DFT results

compound & symmetry & case & method & electron work function [eV] \\
\hline
LaRhNiSi2(100) slab & I-4m2 & 8.1 Å film & mTASK & 3.50 \\
In2CoNiSb2 & - & (11-20) slab, about 9 Å thick ({110} on the underlying cubic axes), with Cu for the outermost Co & optPBE-vdW & 4.47 \\
Ba2ZnIn & - & (110) slab, about 14 Å thick & hybrid DFT (HSE06) & 2.63 \\
Ti2TaIr & P4/mmm & (110) surface, 4.4 Å film & DFT (r2SCAN) & 4.34 \\